Computed values

| compound | symmetry | case | theory | remark | result |
|---|---|---|---|---|---|
| amorphous HfO2 slab bearing 6.7 OH per square nanometer of surface | - | band of the O-H stretch of hydrogen-bonded OH bonded to two Hf (the higher in wavenumber of 2 such; one mode per cell) at the reacting site after the step O-H* + O-HfCl3* → (O)2HfCl2* + HCl (earlier: HfCl4 binds at O-H and loses Cl as HCl), 1.2 nm² cell | rev-vdW-DF2 | such values missed their lab check in r2SCAN+rVV10; one small patch, and a learned potential made the glass; the product may have lower forms | harmonic frequency 3501 cm⁻¹ |
| beta-silicon nitride | P63/m | osmium at the silicon position, charge -1, spin 1/2, about Cs symmetry, nucleus: Si with 4 N at 1.66 to 1.75 Å, 3.09 Å from the atom with the most spin, mean of 2 alike | HSE06 | the isotropic part lacks core polarization | ²⁹Si A-tensor principal component of least magnitude -31.4 MHz; ²⁹Si A-tensor principal component of second-largest magnitude -32.3 MHz; largest-magnitude principal value of the ²⁹Si hyperfine tensor -37.3 MHz |
| amorphous Ga-Zn-O with Ga:Zn = 1:2 | - | H atom (neighbours Zn at 1.65 Å (which has 3 O), Zn at 1.71 Å (3 O); nearest O at 2.91 and 2.96 Å) at an O vacancy holding one H (charge 0; as H on metal; the missing O was bonded to 1 Ga and 2 Zn; nearest metals Zn at 1.7 Å, Ga at 1.9 Å, Zn at 2.3 Å, Zn at 3.2 Å and Zn at 3.4 Å) | r²SCAN | a learned potential made the glass; it may ionize in a larger cell; this form is never the stable one in HSE06 | s contribution to the local spin moment in the PAW sphere 0.041 electrons |
| amorphous Ga-Zn-O with Ga:Zn = 2:1 | - | O atom (of a hydroxyl; neighbours Ga at 1.92 Å (which has 4 O), Ga at 1.94 Å (5 O); H at 0.990 Å; 0.99 Å from the defect) at interstitial H (charge +1; as a hydroxyl; nearest metals Ga at 2.4 Å, Ga at 2.4 Å, Ga at 2.6 Å, Ga at 2.9 Å and Ga at 2.9 Å) | r2SCAN with half a core hole | such values missed their lab check; a learned potential made the glass; includes a lasting rearrangement of the glass | defect-induced shift of the same atom's O K-edge onset 1.85 eV; O K-edge XAS spectral centroid relative to that of the same atom in the absence of the defect 1.33 eV |
| single Mg adatom on 1L h-BN | - | unreacted with the surface | r2SCAN+rVV10 | this method missed its lab check | −E_ads, relative to the free atom (positive for stable adsorption) 0.14 eV |
| amorphous In-Zn-O with In:Zn = 1:1 | - | O atom (bonded to 3 In and 1 Zn at 1.98 to 2.45 Å), defect-free, quenched sample 5 | LAK on r2SCAN geometries | such values missed their lab check; a learned potential made the glass; the sign means little, as η is near 1 | ¹⁷O NMR quadrupolar coupling parameter C_Q -2.00 MHz |
| wurtzite aluminum nitride | P63mc | pair made of zinc at the aluminum position and zinc at the aluminum position, charge -1, spin 1/2, about Cs symmetry | HSE06 | - | sum of Al atomic spin populations 0.00 electrons; sum of N atomic spin populations 0.93 electrons; sum of Zn atomic spin populations 0.07 electrons |
| bare Ir(111) surface | - | ordered monolayer of the alkyne C10H18 (R-C≡CH → RCC* + ½ H2, R = octyl), 4.49 molecules per nm², 2 per cell | r2SCAN+rVV10 on rev-vdW-DF2 geometries | not checked against measurements | bare-surface work function Φ_0 5.64 eV |
| the aqueous cleavage of the Si-Si bond of SiH3-SiH3 (a cluster model of silicon) by HF | - | 4 further explicit waters, etchant at 1 mol/L, associative path | ωB97M-V/SMD//B3LYP-D4 | this method missed its lab check; the change with temperature is unreliable; a structure keeps a stray imaginary mode | free energy of activation ΔG_act (80 °C, max. rise from reactants or any prior minimum) 105.6 kJ mol⁻¹; log10 k (Eyring, per bond, k in s⁻¹, 80 °C, 1 M etchant) -2.7 |
| a Si vacancy near the interface of Si2N2O on Si(001) | - | 9.0 Å into the Si from interface 2, at a site bonded to 4 Si | HSE06 | one site in one model; one charge is only metastable; a nearby site is lower; a lower state of another sort isn't counted; this method missed its lab check | +2/+1 CTL with respect to the VBM of Si -0.04 eV; depth of the (+2/+1) transition level below the Si conduction band edge 1.17 eV; +2/+1 CTL referenced to the VBM of amorphous Si2N2O 1.77 eV; E_c − E(+2/+1), amorphous Si2N2O 3.24 eV |
| cubic magnesium oxide | Fm-3m | pair made of boron at the magnesium position and scandium at the magnesium position, in its lowest form at each charge | HSE06 | not checked against measurements | ΔE_form at ε_vol = -1.5% (hydrostatic), q = +2, E_F at VBM 123 meV; ΔE_form at ε_vol = +1.5% (hydrostatic), q = +2, E_F at VBM -125 meV; ΔE_f at -2% biaxial strain in the (001) plane, lowest-energy defect orientation, q = +2, E_F = E_VBM 289 meV; ΔE_f at +2% biaxial strain in the (001) plane, lowest-energy defect orientation, q = +2, E_F = E_VBM -195 meV; change in defect formation energy at -1% strain under uniaxial stress along [110] for charge state +2, most favorable orientation, Fermi level at the VBM 94 meV; change in defect formation energy at +1% strain under uniaxial stress along [110] for charge state +2, most favorable orientation, Fermi level at the VBM 11 meV |
| HZO | Pc | pair made of gallium at the hafnium position and gallium at the hafnium position, polar orthorhombic phase, Hf and Zr in alternate (001) planes, charge -1, spin 1/2, about C1 symmetry, nucleus: Zr with 7 O at 2.03 to 2.29 Å, 2.19 Å from the atom with the most spin | DD-PBE0 on HSE06 geometries | this charge is never the stable one; the isotropic part is numerically unsure by about 3 MHz; the isotropic part lacks core polarization | ⁹¹Zr isotropic hyperfine coupling constant 6.01 MHz |
| aqueous-phase scission of the zirconium–oxygen bond in Zr(OH)3-OZr(OH)3 (a molecular model for ZrO2) by the H2PO4⁻ ion | - | 3 further explicit waters, etchant at 1 mol/L, a path on which the metal first binds the new group | PBE0-D3(BJ)/SMD//B3LYP-D4 | this method missed its lab check; includes the metal's uptake of water; the metal may hold too few waters; forms with a further bridge, which can be much lower, were left out | Gibbs free energy of association of the separated reactants into the reactant complex at 25 °C -57.6 kJ mol⁻¹; free energy of TS1 (Zr–O formation with H transfer) relative to the isolated reactants at 25 °C -51.7 kJ mol⁻¹; relative free energy of the bond-intact second intermediate bearing a new non-aqua ligand on the metal (25 °C, sum of isolated reactants set to zero) -65.2 kJ mol⁻¹; Gibbs free energy of TS3 (Zr-O bond cleavage) relative to the separated reactants at 25 °C -50.2 kJ mol⁻¹; ΔG of the product complex vs. separated reactants (25 °C) -77.9 kJ mol⁻¹ |
| H2O adsorbate on RuSi(110) in the CsCl structure, terminated by both Ru and Si, carrying 14.4 preadsorbed Si per nm² | - | 0.97 nm² cell | rev-vdW-DF2 | - | adsorbate net charge from Bader charge analysis -0.04 e; Δφ on adsorption -0.17 eV; harmonic ν_max of the adsorbate 3734 cm⁻¹ |
| amorphous In-Ga oxide (In:Ga = 1:1) | - | O atom (bonded to 2 In and 1 Ga; to 2 In and 2 Ga without the defect; 2.78 Å from the defect) at an O vacancy holding two H (charge 0; as two H on metals; the missing O was bonded to 3 In and 1 Ga; nearest metals In at 1.9 Å, In at 2.1 Å, Ga at 2.4 Å, In at 2.5 Å and In at 3.9 Å) | r²SCAN | not checked against measurements; a learned potential made the glass; with the core hole its sign may differ | initial-state O 1s binding energy relative to the average for oxygen in the defect-free film 0.02 eV; initial-state chemical shift of the O 1s XPS binding energy from the same atom's defect-free value -0.12 eV |
| α-alumina | - | iridium at the aluminum position, charge +1, spin 1/2, about C3 symmetry, nucleus: O with 3 Al at 1.85 to 2.01 Å and 1 Ir at 1.97 Å, 1.97 Å from the atom with the most spin, mean of 3 alike | DD-PBE0 on HSE06 geometries | - | isotropic ¹⁷O HFCC -5.94 MHz; ¹⁷O anisotropic hfi parameter (A∥ − a)/2 -9.05 MHz; nuclear quadrupole coupling constant of ¹⁷O -4.98 MHz; Voronoi atomic spin population ρ 0.048 electrons |
| one Mg atom adsorbed on clean p(2×2)-reconstructed Ge(100) with asymmetric dimers | - | unreacted with the surface | HSE06+D3(BJ)//r2SCAN+rVV10 | the same calculation in r2SCAN+rVV10 missed its lab check | −E_ads, relative to the free atom (positive for stable adsorption) 1.76 eV |
| a-HfO2/a-InGaZnO4 stack | - | O atom (bonded to 3 Hf at 2.10 to 2.19 Å; 2.4 Å from the defect's centre; 2.0 Å into the amorphous HfO2 from the interface) at an O vacancy (charge +2; 3.3 Å into the amorphous HfO2 from the interface) in a stack | HSE06 ΔSCF | atoms' shifts narrowly missed their lab check; one small model of the interface | ΔBE(O 1s) vs. the interior mean of defect-free amorphous HfO2 0.68 eV |
| alpha-tellurium dioxide | - | rhenium at the tellurium position | r²SCAN | this charge state isn't settled | minimum Re–O interatomic distance in charge state +3 1.72 Å; Re off-site displacement, q = +3 0.12 Å; minimum Re–O interatomic distance in charge state +2 1.77 Å; Re off-site displacement, q = +2 0.35 Å; minimum Re–O interatomic distance in charge state +1 1.78 Å; Re off-site displacement, q = +1 0.35 Å |
| gas-phase reaction Cu(acac)(NCMe) → Cu(acac) + MeCN | - | NCMe: acetonitrile, acac: acetylacetonato | a collision-limit estimate on r2SCAN-D4//PBE0-D3(BJ) | not checked against measurements | upper bound on log10(k∞/s⁻¹) at 200 °C 0.6 |
| vapor-phase ligand metathesis of TiH2I2 with AlH3 giving TiH3I and AlH2I | - | - | CCSD(T)//ωB97X-D3(BJ) | not checked against measurements | reaction enthalpy ΔH_r (298 K) 57.8 kJ mol⁻¹ |
| TaCl5 on the fluorinated anatase TiO2(101) surface, terminal F 5.2 nm⁻², bridging F 5.2 nm⁻² | - | coverage 0.86 per nm², intact | r2SCAN+rVV10 | not checked against measurements | E_ads (negative for stable adsorption) -0.69 eV |
| hydroxylated monoclinic ZrO2 (-111) facet with 4.5 μ-OH groups per nm² | - | I atom (bonded to Hf, and to Zr of the surface; accepting an H bond from O; one of 2 alike) of intact adsorbed HfI4, coverage 0.75 per nm² | HSE06 ΔSCF on r2SCAN+rVV10 geometries | its lab check passed, but had no case like this; a bond of the surface opens | E_B(I 3d5/2) (adsorbate-free surface E_vac = 0, calibrated to one experimental line) 624.02 eV |
| P diffusion into the Pt(111) surface | - | 2.1 P atoms/nm², from its most stable site on the surface to that up to 2.15 Å deep | rev-vdW-DF2 | not checked against measurements; the highest saddle may be that of a move along the surface | overall electronic energy barrier (w/o ZPVE) 1.54 eV; zero-point energy correction to the barrier 0 eV; attempt frequency at 300 °C 3.9e+12 s⁻¹ |